DFT results

At the PET-OMat-S (machine-learned potential) level, a monoclinic BeAs2(1 0 0) slab [#14] (8.4 Å slab) shows a surface energy of 0.49 J/m².

At the WC level, the (11-20) surface of SrHOBr [P63mc] (10.4 Å film) (remark: doubtful: it includes the strain energy of another functional's geometry) shows a surface energy of 0.39 J/m².

At the PET-OMat-S (machine-learned potential) level, a cubic PtGeTe(0 0 1) slab [#198] (9.4 Å slab) shows a surface energy of 0.65 J/m².

According to DFT-PBEsol, a cubic BaAgSn(0 0 1) slab [#198] (14.5 Å slab) has a surface energy of 0.59 J/m².